DFT results

- monoclinic HfO2 [P21/c], Ir on Hf's site, net spin 1 μB at charge -2 and 0 μB at charge -3: HSE06 (remark: one charge is never the lowest (negative U); such values missed their lab check) reorganization energy in charge state -2, from the optimized geometry of charge state -3 0.91 eV, HR factor, q = -2, starting at the q = -3 geometry 31, effective harmonic phonon energy of the q = -2 potential energy curve in the -2/-3 configuration coordinate diagram 23 meV, reorganization energy in charge state -3, from the optimized geometry of charge state -2 1.03 eV, HR factor, q = -3, starting at the q = -2 geometry 31, effective harmonic phonon energy of the q = -3 potential energy curve in the -2/-3 configuration coordinate diagram 27 meV